DFT results

Compound, Symmetry, Functional, Remark, net magnetic moment μ [μ_B/atom]
LaPt4Si, Cmmm, DFT (r2SCAN), -, 0.00
TaCuFr2S4, C2, r²SCAN+rVV10, -, 0.00
hafnium monoboride, Cmcm, DFT-PBE, -, 0.00
PtPS, C2/c, r²SCAN+rVV10, -, 0.00
RbWTe3, P63/mmc, DFT (r2SCAN), -, 0.17
otavite (CdCO3), R-3c, DFT-PBE, -, 0.00
stannous chloride, Cm, r²SCAN+rVV10, -, 0.00
iron(III) tantalate, P21/c, r²SCAN+rVV10, -, 0.00
Bi2RbF7, C2, DFT (r2SCAN), -, 0.00
BiRhLi2, F-43m, DFT (r2SCAN), -, 0.00
TcCuSr2O5, Pmmm, DFT (r2SCAN), -, 0.00
GaTb3O6, Cmc21, DFT (r2SCAN), 4f moments left out, 0.00
RbOH, Cmc21, r²SCAN+D3, -, 0.00
V4Mn3CaO12, Im-3, DFT (r2SCAN), -, 0.95
FeCrO2, R-3m, r²SCAN+U, -, 1.55
Ir2Co3Mn3Zr2, I-4, DFT (r2SCAN), -, 1.46
FeBi2NaS5, P2/m, DFT (r2SCAN), -, 0.00
V4CoTe4, I4/m, DFT-PBEsol, the magnetic order is undecided, 0.07
YGeTe, P4/nmm, r²SCAN+rVV10, -, 0.00
Ca2SrSe2S, I4mm, vdW-DF-cx, -, 0.00
AuCoS2, R-3m, DFT-PBE, -, 0.00
InTlRb2Br6, Fm-3m, r²SCAN+rVV10, -, 0.00
Fe2AgLiTe4, Pm, DFT (r2SCAN), -, 0.00
MnBaO2, P4/mmm, r²SCAN+rVV10, -, 0.00
Ac2O2Se, P-3m1, DFT (r2SCAN), -, 0.00
NiFeO4H2, Fdd2, r²SCAN+U, the magnetic order is undecided, 0.12
VFeH, P4/nmm, DFT (r2SCAN), -, 0.00
Li9Ge2B, P6/mmm, DFT (r2SCAN), -, 0.00
Pb2Cs2S3, Cm, DFT (r2SCAN), -, 0.00
K3NiO2(O2)2, C2/c, DFT (r2SCAN), -, 0.30
Zr2LuO5F, P3m1, r²SCANh, -, 0.00
CoRhF6, R-3, DFT (r2SCAN), -, 0.50